Calculated properties

crystal  symmetry  system  method  vacuum work function [eV]  expt.
fluorite-type cobalt disilicide  #225  (331)-oriented surface, spin-unpolarized  r2SCAN  4.97  CoSi2 (Fm-3m): work function = 4.4 eV (approximate mid-value of reported values)
Rh3Sr2As3  #71  (015)-oriented surface  r2SCAN  3.79  -
BiGa2La5  #140  (112)-oriented surface  r2SCAN+rVV10  2.65  -
TiW  Fd-3m  (310) surface  r2SCAN  3.70  -
CrSi2-type Sn2Hf  -  (11-21)-oriented surface  r2SCAN  4.18  -
Al2Cu3Ca  #191  (20-21)-oriented surface  r2SCAN  3.51  -
ZnZr2Sb3  #115  (001)-oriented surface  r2SCAN  4.59  -
LaPd2Ga3  P6/mmm  (11-21) surface  PBEsol  3.91  -
Pd5Se4  #14  (10-3)-oriented surface  r2SCAN  5.34  -
YbSi3  I4/mmm  (100) surface  r2SCAN  4.26  -
Y3Cu2Ga  P-3m1  (01-14) surface  r2SCAN+rVV10  3.56  -
ZnRh3Ca2  #166  (11-23)-oriented surface  r2SCAN  3.47  -
Sn4Nd2La3  #14  (011)-oriented surface  r2SCAN+rVV10  3.61  -
MoIr3  Pm-3m  (111) surface  r2SCAN  5.34  -
Pt5Y3  #189  (10-10)-oriented surface  r2SCAN  3.83  -
Hg5Gd  #65  (010)-oriented surface  r2SCAN  3.81  -
Ta2Nb5W5  C2/m  (30-1) surface  r2SCAN  4.70  -
SnSb2Te3  #156  (11-20)-oriented surface  r2SCAN+rVV10  4.51  -
ZrCoGa5  P4/mmm  (113) surface, no spin  r2SCAN+rVV10  4.39  -
Pd3S2  #155  (10-14)-oriented surface  RPBE  5.15  -
La2Pd2Ge  C2/c  (31-1) surface  r2SCAN  3.27  -
SnTe2 (tin ditelluride)  #140  (213)-oriented surface  r2SCAN+rVV10  4.85  -
Cu4RbSe3  #123  (001)-oriented surface  r2SCAN  1.55  -
CdAgY2  #123  (103)-oriented surface  r2SCAN  3.43  -
Ir3Ge  #140  (101)-oriented surface  r2SCAN  4.98  -
Be2Pt3  #164  (01-11)-oriented surface  r2SCAN  4.90  -
Ni3Mo2Si Laves phase  -  (21-30)-oriented surface  r2SCAN  4.49  -
GaZrPd2  #225  (110)-oriented surface  r2SCAN  3.95  -
Ir3MoTi4  #139  (104)-oriented surface  r2SCAN  3.87  -
Hf2Sc2N3  #12  (001)-oriented surface  r2SCAN  3.06  -
NiTa2Si2  #12  (10-1)-oriented surface, spin-unpolarized  r2SCAN  4.40  -
V7Ge  #200  (211)-oriented surface  r2SCAN  4.01  -